## Y3CHSe2 (space group R3m, rhombohedral)
DD-r2SCANH with spin-orbit coupling results
theoretical electronic band gap: 1.36 eV